DFT results

bixbyite indium oxide [Ia3̄], point defect Mo_In, charge +2, spin 1/2, on the In site with 6 O at a mean 2.19 Å, about C2 symmetry, nucleus: In with 6 O at 2.16 to 2.31 Å, 3.82 Å from the atom with the most spin, mean of 2 alike / DD-PBE0 on HSE06 geometries / quadrupolar coupling constant CQ of ¹¹⁵In 172 MHz / spin density integrated over the atom's Voronoi cell 0.001 electrons
amorphous In-Zn-O with In:Zn = 5:1, O atom (bonded to 3 In and 1 Zn; 3.43 Å from the defect) at an O vacancy holding two H (charge 0; as two H on metals; the missing O was bonded to 3 In; nearest metals In at 1.8 Å, In at 2.2 Å, In at 2.3 Å, In at 3.1 Å and In at 3.3 Å) / HSE06 on r2SCAN geometries (remark: such values missed their lab check; a learned potential made the glass; includes a lasting rearrangement of the glass) / ¹⁷O quadrupolar coupling constant C_Q -1.36 MHz
amorphous Ga-Zn-O with Ga:Zn = 1:1, Zn atom (bonded to 4 O; 3.87 Å from the defect) at an O vacancy (charge +2; the missing O was bonded to 2 Ga and 2 Zn; nearest metals Ga at 2.2 Å, Zn at 2.4 Å, Zn at 2.5 Å, Ga at 2.6 Å and Ga at 3.2 Å) / LAK on r2SCAN geometries (remark: such values missed their lab check; a learned potential made the glass) / C_Q(⁶⁷Zn) 17.6 MHz
H diffusing outward at the Mo/Si-terminated (110) surface of MoSi₂ in its tetragonal form, H loading 9.3 atoms/nm² (5 per cell), one atom—the most weakly bound—moving from its preferred site 2.15–4.3 Å deep to its preferred site ≤ 2.15 Å deep, rest of the layer on the surface, without tunneling / BEEF-vdW + harmonic transition-state theory on rescaled rev-vdW-DF2 geometries and vibrations (remark: not checked against measurements) / common logarithm of the first-order rate constant (s⁻¹) at 200 °C 8.3 / common logarithm of the first-order rate constant (s⁻¹) at 300 °C 9.2 / common logarithm of the first-order rate constant (s⁻¹) at 400 °C 9.8